PBE+D3(BJ) gives Mg2Br3I (space group P3m1) a lattice constant a of 3.903 Å, a unit cell dimension c of 12.78 Å, a mass per unit volume of 4.090 g/cc, a mean nearest-neighbour (NN) spacing of 2.721 Å, a shortest bond length from Mg to its first coordination sphere of 2.692 Å and a longest Mg–neighbour distance in the first coordination sphere of 2.859 Å.
WC predicts that rhombohedral Nb₃Mo₃PtAl (space group R3, #146) has a density of states within about 0.2 eV of the Fermi energy of 1.190 states/eV per atom.
DFT (PBEsol) gives cubic dicobalt silicide (space group Fm3̄m, #225) a density of states within about 0.2 eV of the Fermi energy of 1.368 states/eV per atom, a mean Fermi velocity ⟨vF⟩ of 3.058 10⁵ m/s, a spin polarisation of the electronic states near the Fermi level of -38.14 % and a highest spin magnetic moment among all atomic sites of 0.269 Bohr magnetons.
DFT (PBE) gives In3AlO6 (space group R3) a computed direct band gap of 1.922 eV.
DFT (PBE) predicts that zinc-blende CdTe (space group F-43m) (+2% biaxial strain in the (111) plane) has a computed band gap of 0.4 eV. As measured, unstrained CdTe (zincblende, F-43m) has a band gap of 1.43 eV (298 K).
PET-OMat-S (machine-learned potential) gives rhombohedral Ti₆VC₂N₅ (space group R3m, #160) (+1% biaxial strain parallel to (0001)) a strain energy per atom of 3.013 meV per atom and an average in-plane normal stress (+ tensile, − compressive) of 4.925 GPa.
vdW-DF-cx predicts that PbSrRu2O6 (space group Fm-3m) (on the lattice of BaSrRu2O6) has a density of states within about 0.2 eV of the Fermi energy of 0.528 states/eV per atom, a spin polarisation of the electronic states near the Fermi level of 13.16 % and a highest spin magnetic moment among all atomic sites of 1.117 Bohr magnetons.
DFT (PBEsol) gives orthorhombic IrCo₃ (space group Cmmm, #65) (+3% biaxial strain parallel to (001)) a longest Ir–neighbour distance in the first coordination sphere of 2.608 Å and a strain perpendicular to the (001) plane of -1.629 %.